- Cu Σ5(310) GB with three O interstitials (sites 1, 2 and 3): r²SCAN segregation energy per defect -1.21 eV, boundary energy -1.92 J/m², excess volume 1.48 Å
- Pb hopping along Ge(for Si¹⁺)-Si¹⁺-O at a Si(110)/SiO2 interface, model D (entry 51: Si-Si 2.46 Å, Si-O-Si 149°) at +3.0% strain: HSE06 energy change in the hop 0.034 eV, migration barrier 0.459 eV
- As impurity occupying Si site 13 in the amorphous Ti$_{0.50}$Si$_{0.50}$ contact film on Si (sample 6, neighbouring atoms: 6 Ti and 2 Si): r²SCAN volume added by the dopant 1.34 Å³, energy left once the dopant is taken out 0.0011 eV, volume change left once the dopant is taken out, in size 0.17 Å³
- substitutional selenium impurity at the a-Ti$_{0.33}$(Si,Ge)0.67-on-Si$_{0.5}$Ge$_{0.5}$ contact (sample 4, atomic plane 3, Si site 2, first shell of 1 Ge and 3 Si): PET-MAD (a learned potential, unrelaxed) segregation energy from the bulk -0.191 eV
- Si hopping along Si¹⁺-C(for Si¹⁺)-O at a Si(110)/SiO2 interface, model D (entry 51: Si-Si 2.46 Å, Si-O-Si 149°): PET-MAD (a learned potential) formation energy relative to the atom in crystalline Si 0.729 eV, energy change in the hop -2.70 eV
- P for Si in plane 1 (site 3, with 3 Ni, 2 Ge and 1 Si as neighbours) at a contact of amorphous Ni0.50(Si,Ge)0.50 on Si0.5Ge0.5, sample 3: r2SCAN (VASP, relaxed) segregation energy from the bulk -1.03 eV, shift of the electron barrier -0.0492 eV, volume added by the dopant -2.61 Å³
- substitutional Al on Si site 10 (5 Pt neighbors) in the amorphous Pt$_{0.50}$Si$_{0.50}$ contact film on Si (sample 3): a tunnelling model on r2SCAN (VASP, relaxed) log10 of the contact resistivity in Ω cm² -9.25
- second variant of the (11$\bar{2}$3) grain boundary in ruthenium with oxygen occupying interstice 2: LDA (SIESTA, on a learned potential's structure, single-ζ) specific resistance 0.7876 fΩ m²